r2SCAN ΔSCF gives an N atom (bonded to 5 Ti at 2.06 to 2.10 Å; 2.2 Å from the defect's centre; 4.3 Å into the electrode from the electrode's outer plane) at a Ti vacancy (4.3 Å into the electrode from the electrode's outer plane) in a stack of (010)-oriented monoclinic ZrO2 between two (001)-oriented TiN electrodes with O added at an areal density of 5.5 nm⁻² (remark: atoms' shifts narrowly missed their lab check; one small model of the interface) a N 1s CLS vs. the same atom with the defect absent of -0.64 eV.
RPBE ΔSCF on r2SCAN+rVV10 geometries predicts that an N atom (bonded to 3 C and Al) of intact adsorbed AlH3(NMe3) on pristine Cu(111) (adsorbed at a surface density of 1.14 × 10¹⁴ per cm²) (remark: not checked against measurements; at best metastable, as a reacted form is lower; the hole is probably overscreened in this small cell) has a core-level N 1s binding-energy shift (relative to N bonded to 3 C and Al in gaseous AlH3(NMe3), after adding the adsorbate-free surface's work function) of -0.42 eV.
r2SCAN ΔSCF gives a Be_{B} center in BN (boron nitride) (space group F-43m, No. 216) (charge -1, atom: N with 3 B at 1.52 Å and 1 Be at 1.65 Å, 1.6 Å from the defect) (remark: such values missed their lab check) a N 1s core-level shift relative to the perfect crystal of -1.64 eV, an initial-state component of the nitrogen 1s XPS chemical shift, referenced to the defect-free host of -1.80 eV and a core-hole screening component of the nitrogen 1s XPS chemical shift vs. the defect-free crystal of 0.16 eV.
r2SCAN ΔSCF on r2SCAN+rVV10 geometries gives an N atom (in a molecule with no bond to the surface; bonded to 2 H and C; accepting an H bond from O, donating an H bond to O) of intact adsorbed MeNH2 on amorphous SiO2 with 4.1 OH groups/nm² (adsorbed at a surface density of 0.69 × 10¹⁴ per cm²) (remark: not checked against measurements; one small patch, and a learned potential made the glass; the surface is metastable, as it has a lower form) a core-level N 1s binding-energy shift (relative to N bonded to 2 H and C in gaseous MeNH2) of 0.36 eV, an initial-state part of the N 1s shift (relative to N bonded to 2 H and C in gaseous MeNH2) of 1.52 eV and a final-state (screening) part of the N 1s shift (relative to N bonded to 2 H and C in gaseous MeNH2) of -1.16 eV.
HSE06 ΔSCF on r2SCAN geometries gives the (N_{i}–Hf_{Al}) defect complex in 2H-aluminum nitride (charge -2, atom: N with 5 Al at 1.94 to 2.05 Å, 1 Hf at 2.12 Å and 3 N at 2.28 to 2.31 Å, part of the defect) (remark: such values missed their lab check) a N 1s core-level shift relative to the perfect crystal of -3.11 eV.
r2SCAN ΔSCF on r2SCAN+rVV10 geometries predicts that an N atom (bonded to 2 C and Zr) of intact adsorbed ZrCp(NMe2)3 on amorphous Al2O3 with 7.2 OH groups/nm² (adsorbed at a surface density of 0.45 × 10¹⁴ per cm²) (remark: not checked against measurements; one small patch, and a learned potential made the glass; the surface is metastable, as it has a lower form; at best metastable, as a reacted form is lower; a bond of the surface opens) has a ΔEB(N 1s) referenced to the mean of 3 N atoms bonded to 2 C and Zr in gas-phase CpZr(NMe2)3 of 0.67 eV, an initial-state part of the N 1s shift (relative to N bonded to 2 C and Zr in gaseous ZrCp(NMe2)3, a mean over 3 such atoms) of 1.35 eV and a final-state (screening) part of the N 1s shift (relative to N bonded to 2 C and Zr in gaseous ZrCp(NMe2)3, a mean over 3 such atoms) of -0.68 eV.
r2SCAN ΔSCF on r2SCAN+rVV10 geometries gives an N atom (bonded to O and N) of intact adsorbed N2O on pristine Al(111) (adsorbed at a surface density of 0.91 × 10¹⁴ per cm²) (remark: not checked against measurements; at best metastable, as a reacted form is lower) a core-level N 1s binding-energy shift (relative to N bonded to N and O in gaseous N2O, after adding the adsorbate-free surface's work function) of -9.82 eV, an initial-state part of the N 1s shift (relative to N bonded to N and O in gaseous N2O, after adding the adsorbate-free surface's work function) of -3.07 eV and a final-state (screening) part of the N 1s shift (relative to N bonded to N and O in gaseous N2O, after adding the adsorbate-free surface's work function) of -6.75 eV.
r2SCAN ΔSCF on HSE06 geometries predicts that an N atom (bonded to 1 H at 1.01 Å and 2 Si at 1.76 to 1.77 Å; 2.4 Å from the defect's centre; 1.2 Å into the amorphous Si3N4 from the interface) at an N vacancy (charge -1; 2.2 Å into the amorphous Si3N4 from the interface) in a stack of Si3N4 on Si(111) (remark: atoms' shifts narrowly missed their lab check; one small model of the interface) has a N 1s CLS vs. the same atom with the defect absent of -0.33 eV.
PBEsol ΔSCF on HSE06 geometries gives an N atom (bonded to 1 H at 1.00 Å and 3 Ga at 1.96 Å; bonded to the added H; 3.9 Å into the GaN from the interface at the Ga face (0001) of GaN) at interstitial H (charge +1; 5.0 Å into the GaN from the interface at the Ga face (0001) of GaN) in a stack of epitaxial Al0.25Ga0.75N on GaN(0001) with no misfit strain relaxation (remark: atoms' shifts narrowly missed their lab check; one small model of the interface; the alloy is an ordered stand-in) a N 1s binding energy minus its average over interior sites of the GaN without the defect of 1.11 eV, a N 1s initial-state shift with respect to the average binding energy in the interior of the GaN without the defect of 0.73 eV and a final-state contribution to the N 1s binding-energy shift relative to the mean line inside defect-free GaN of 0.38 eV.
PBEsol ΔSCF on r2SCAN+rVV10 geometries predicts that an N atom (in C6H18N3Sn; bonded to 2 C and Sn; accepting an H bond from O) of the adsorbed product of the step O-H* + Sn(NMe2)4 → O-Sn(NMe2)3* + HNMe2 on hydroxylated wurtzite ZnO(10-10), with 3.0 terminal OH, 3.0 bridging OH and 3.0 H2O per nm² (coverage 0.75 per nm²) (remark: not checked against measurements; the product may have lower forms) has a N 1s core-level shift relative to N bonded to 2 C and Sn in gas-phase Sn(NMe2)4 of -0.46 eV.
r2SCAN ΔSCF on r2SCAN+rVV10 geometries predicts that an N atom (bonded to 2 C and Zr, and to Si of the surface; one of 2 alike) of intact adsorbed Zr(NEtMe)4 on bare Si(100) p(2×2) surface with tilted dimers (adsorbed at a surface density of 0.42 × 10¹⁴ per cm²) (remark: not checked against measurements; partly dissociated, with a bond stretched by over 18%) has a N 1s binding energy minus that of N bonded to 2 C and Zr in gas-phase Zr(NEtMe)4 of 1.47 eV, an initial-state part of the N 1s shift (relative to N bonded to 2 C and Zr in gaseous Zr(NEtMe)4) of 2.98 eV and a final-state (screening) part of the N 1s shift (relative to N bonded to 2 C and Zr in gaseous Zr(NEtMe)4) of -1.51 eV.
HSE06 ΔSCF on r2SCAN+rVV10 geometries predicts that an N atom (in C9H17HfN2; bonded to 2 C and Hf; accepting an H bond from N; one of 2 alike) of the adsorbed product of the step N-H* + HfCp(NMe2)3 → N-Hf(C5H5)(NMe2)2* + HNMe2 on β-Si3N4(0001) (6.0 NH2/nm², 6.0 NH/nm²) (adsorbed at a surface density of 0.67 × 10¹⁴ per cm²) (remark: not checked against measurements; the product may have lower forms) has a core-level N 1s binding-energy shift relative to N bonded to 2 C and Hf in gaseous HfCp(NMe2)3, a mean over 3 such atoms of -0.86 eV.
r2SCAN ΔSCF on HSE06 geometries predicts that an N atom (bonded to 3 Si at 1.70 to 1.77 Å; 2.5 Å from the defect's centre; 0.4 Å into the amorphous Si4O5N2 from the interface) at an O vacancy with added NH (charge 0; 0.2 Å into the amorphous Si4O5N2 from the interface) in a stack of Si4O5N2 on Si(001) (remark: atoms' shifts narrowly missed their lab check; one small model of the interface) has a N 1s core-level shift with respect to the mean binding energy in the interior of a-Si4O5N2 without the defect of -0.66 eV.
r2SCAN ΔSCF on HSE06 geometries gives an N atom (bonded to 4 Ga at 1.89 to 2.04 Å; 1.9 Å from the defect's centre; 1.5 Å into the GaN from the interface at the Ga face (0001) of GaN) at a Ga dangling bond (backed by three N) (charge +1; 1.2 Å into the GaN from the interface at the Ga face (0001) of GaN) in a stack of Al2SiO5/GaN(0001) interface (remark: atoms' shifts narrowly missed their lab check; one small model of the interface) a N 1s CLS vs. the same atom with the defect absent of 1.01 eV.
r2SCAN ΔSCF on r2SCAN+rVV10 geometries gives an N atom (in C8H25HfN4; bonded to 2 C and Hf; one of 3 alike) of reacted Hf(NMe2)4 (turned into C8H25HfN4 (with H from the slab, on N and O)) on amine-functionalized monoclinic HfO2(001) bearing 3.8 bridging NH2 and 3.8 bridging OH groups per square nanometer (adsorbed at a surface density of 0.95 × 10¹⁴ per cm²) (remark: not checked against measurements; the surface is metastable, as it has a lower form; other products may be lower) a N 1s core-level shift with respect to N bound to 2 C and Hf in gas-phase Hf(NMe2)4 of -0.90 eV, a ΔBE_initial(N 1s) relative to N bound to 2 C and Hf in gas-phase TDMAHf of 0.02 eV and a ΔBE_final-state(N 1s) vs. N bonded to 2 C and Hf in Hf(NMe2)4(g) of -0.92 eV.